cubic Pb₈Ti₇SiO₂₄ (Pm-3m)
functional: HSE06
computed E_gap with SO coupling: 2.58 eV
crystal density: 8.44 g/cm³
decomposition energy (negative if stable): 87 meV/atom

rhombohedral Y₇MnIn₈Te₁₆ (R-3m)
functional: HSEsol
V/N: 31.9 Å³/atom

tetragonal CdBeSe₂ (I-42d)
functional: r2SCAN
bulk modulus B: 64 GPa

trigonal TaGeSi (P3₂12)
functional: r2SCAN
crystal density: 10.25 g/cm³
decomposition energy (negative if stable): 84 meV/atom
cohesive energy per atom: 5.80 eV/atom
total density of states (TDOS) at E_F: 0.40 per eV per atom

monoclinic TlNbOBr₄ (C2)
functional: HSE06
computed direct band gap: 2.10 eV
computed E_gap with SO coupling: 1.72 eV

monoclinic BaSn₂Br₆ (P2₁/c)
functional: HSE06+D3
V/N: 31.1 Å³/atom

monoclinic ordered TaW₂.₅Mo₂.₅ (C2/m), slab: large
functional: r2SCAN
r²SCAN adsorption energy of H₂O: -0.76 eV
r²SCAN adsorption energy of NH₃: -1.08 eV
ΔE_ad(H₂O) − ΔE_ad(NH₃) from DFT with r²SCAN: 0.316 eV

orthorhombic Hf₂₄GaGe₁₅ (Imm2), dilute limit of Ga doping
functional: r2SCAN
dopant solution energy: -0.60 eV
dopant ΔH_sol at saturation: 0.10 eV
dopant relaxation volume: 0.7 Å3
binding energy E_bind between a dopant atom and a vacancy: -0.33 eV

Mg2Si2As3P (C2), Ni on Si's site
functional: the study of a defect (r2SCAN, against HSE06's band edges)
E_f(defect) at E_F = (E_V + E_C)/2 for the most favorable chemical potentials: 2.18 eV
ΔH_f of the defect at E_F = E_VBM + E_g/2 on its energetically preferred site, in its most favorable growth limit: 2.18 eV

hexagonal HfFe₆Ge₄Si₂ (P6/mmm)
functional: r2SCAN
computed energy gap: 0.00 eV

trigonal PbLa₂Br₂ (P-3m1)
functional: HSE06
computed energy gap: 0.48 eV

tetragonal Mg₄Hg₁₁CrS₁₆ (I-42m)
functional: r2SCAN+rVV10
enthalpy of formation: -0.57 eV/atom